Computed values

monoclinic HfO2 [P2_1/c], B_Hf, +3 charge state, B relaxes to an interstitial-like position next to the vacated site / DFT (r2SCAN) / B displacement from the ideal lattice site 1.27 angstrom
the reaction SiH3CH3* → CH3* + SiH3* on Si-terminated tetragonal WSi2(112) precovered with 4.0 N(CH3)2 per nm², 1.24 nm² cell / optB88-vdW//rev-vdW-DF2 (remark: the same calculation in rev-vdW-DF2 missed its lab check on clean surfaces' barriers; the barrier may be too low, as DFT didn't follow the whole path) / activation energy (Ea) relative to the adsorbed reactant state 1.82 eV / activation barrier for the back reaction starting from separately adsorbed products 2.26 eV / ETS relative to the gas-phase reactant 1.42 eV
cubic BAs [F-43m], carbon hopping between interstitial positions, path: the lowest for long-range travel, charge 0 / hybrid DFT (HSE06) (remark: a change of spin could lower the barrier; not checked against measurements) / lowest principal value of the elastic dipole difference, saddle point minus orientation-averaged ground state (positive = expansive) -7.7 eV / intermediate principal value of the saddle-point elastic dipole tensor relative to the orientation-averaged ground state (positive = expansive) -4.6 eV / highest principal value of the activation elastic dipole tensor (saddle point minus orientation-averaged ground state, positive for expansion) 13.8 eV
otherwise clean Si0.75Ge0.25(001)-2×1, band of the bend of SiH bonded to Ge and two Si (mixed with the bend of SiH bonded to three Si; 2 modes per cell) at the reacting site before the step H* + H* → H2(g) (at the two atoms of one dimer (Si-H and Si-H)), 2.4 nm² per periodic cell / rev-vdW-DF2 (remark: not checked against measurements) / out-of-plane IR intensity per cell 0.3 km/mol
amorphous In-Ga-Zn oxide (In:Ga:Zn = 1:3:2), O atom (bonded to 2 Ga and 1 Zn; 2.79 Å from the defect) at an O vacancy (charge +2; the missing O was bonded to 2 Ga and 1 Zn; nearest metals Ga at 1.9 Å, Zn at 2.6 Å, Ga at 2.6 Å, Ga at 3.3 Å and Zn at 3.4 Å) / DFT (r2SCAN) (remark: not checked against measurements; a learned potential made the glass; without the cell's charged background, about 0.2 eV higher per unit of positive charge; with the core hole its sign may differ) / initial-state O 1s core-level binding energy shift relative to the O average in the defect-free film -0.20 eV / initial-state contribution to the O 1s binding energy shift, referenced to the same atom with no defect present -0.17 eV
the intermediate in the aqueous cleavage of the Si-O bond of Si(CH2CH2CF3)(CH3)2-OSiH3 (a cluster model of a silylated oxide or low-k film) by water, 3 further explicit waters, in pure water, associative path; at this point: adduct / ωB97M-V/SMD//B3LYP-D4 / Si-O WBO (bond to leaving group) 0.47 / net atomic charge of the silicon centre from intrinsic atomic orbitals 1.54 e / leaving-oxygen IAO charge -1.01 e
W_Zn-doped Zn2SnO4 (P4122) at 12.5% site fraction, 3.1×10²¹ W/cm³, ordered neutral dopants, site CN = 6 (O neighbors), undoped-host lattice (r2SCAN), site sym. 2, w/o SOC / HSE06 on r2SCAN geometries (remark: not checked against measurements) / shift ΔE of the lowest CBM-derived majority-spin level upon doping -0.853 eV / fraction of the majority-spin conduction-band-edge spectral weight in the lowest of its split levels 7 % / doping-induced conduction band edge shift ΔEc for the second split level from the bottom (majority spin) -0.370 eV / w2 of the split conduction band minimum (majority spin) 41 % / majority-spin doping-induced shift of the third-lowest split conduction band edge level -0.317 eV / spectral weight of the third-lowest level into which the conduction band edge splits, majority spin 50 %
Si–Si backbond rupture by NH2O⁻ in an aqueous medium at a Si(100) site modeled as SiF2-Si on an edge of a Si10 cage with H termination, explicit solvation by 3 further H2O, 1 mol dm⁻³ etchant, by an associative mechanism / ωB97M-V/SMD//B3LYP-D4 (remark: this method missed its lab check; no saddle was found, so a constrained structure stands in for it) / electronic energy change from the separated reactants to the first transition state (forming the Si-O bond) -36.2 kJ mol⁻¹ / electronic energy of the fourth transition state relative to the separated reactants (Si-Si breaks) -122.1 kJ/mol
gas-phase dissociative electron attachment e⁻ + Ti(tBu)(OMe)3 → Ti(OMe)3 + tBu⁻ / ωB97M-V//ωB97X-D3(BJ) (remark: not checked against measurements) / thermodynamic threshold energy at 0 K 2.11 eV
Hf2Si2O5N2 (amorphous), reaction Hf-N + H2 → Hf-H + H-N of one molecule with one Hf-N bond, single typical site: bond length 2.46 Å, Hf under attack with 5 O and 3 N neighbors, departing N with 1 Si and 3 Hf neighbors and angles to the bond of 94°, 94° and 127° / r2SCAN+rVV10 (remark: a learned potential made the glass; other bonds change too) / zero-point contribution to the energy of reaction (referenced to the isolated molecule and pristine glass) 0.30 eV
free-standing defect-free graphene with one Na adatom, at 2% biaxial tensile strain / HSE06+rVV10 on r2SCAN+rVV10 geometries (remark: not checked against measurements) / cross-layer diffusion barrier starting at the landing site 13.66 eV
interstitial H in non-crystalline Sn-Zn oxide of metal ratio Sn:Zn = 2:1, averaged over sites / HISS (remark: a learned potential made the glass; not checked against measurements; leaves out levels buried in the valence band, so may be too shallow; some of its traps are shallow in r2SCAN, and may ionise in a larger cell) / εKS − ε_CBM for the occupied defect state, charge -1, hydroxyl with two trapped electrons beside it -1.49 eV
β-Si3N4(0001) with respective NH2 and NH surface densities of 6.0 and 6.0 nm⁻², reaction B-N-H* + AlMe3 → B-N-AlMe2* + CH4 (next cycle's ligand exchange; following N-H* + BCl3 → N-BCl2* + HCl and then N-BCl2* + NH3 → N-BCl(NH2)* + HCl and then N-BCl(NH2)* + NH3 → N-B(NH2)2* + HCl; the grafted B is bonded to one NH of the surface), A_cell = 1.50 nm² / rev-vdW-DF2//r2SCAN+rVV10 (remark: r2SCAN+rVV10 missed its lab check on barriers) / activation energy from the adsorbed state 1.18 eV / saddle-point energy relative to the reactant asymptote -0.15 eV / ΔE‡_rev (adsorbed products → TS) 1.72 eV
the reaction CH3NH* → CH3* + NH* on Al/Ru-terminated RuAl(110) / r2SCAN+rVV10//rev-vdW-DF2 (remark: not checked against measurements; the slab's lower magnetic state isn't used) / energy of reaction with all species adsorbed separately -0.74 eV
heavily beryllium-doped BP (F-43m, 1.3×10²¹ dopant atoms/cm³ on 3.12% of the boron sites), periodically repeated neutral dopants, lattice constants fixed at the undoped r2SCAN values, no SOC / HSE06 on r2SCAN geometries (remark: not checked against measurements) / depth of the Fermi level below the VBM (pristine host, same hole density, compensating jellium) 0.365 eV
amorphous 4:1:1 indium-gallium-zinc oxide, O atom (bonded to 2 In and 1 Ga; 3.00 Å from the defect) at an O vacancy (charge 0; the missing O was bonded to 3 In and 1 Zn; nearest metals In at 1.9 Å, In at 2.2 Å, Zn at 2.5 Å, In at 2.6 Å and Ga at 3.2 Å) / HSE06 on r2SCAN geometries (remark: such values missed their lab check; a learned potential made the glass) / oxygen-17 quadrupolar coupling C_Q 5.37 MHz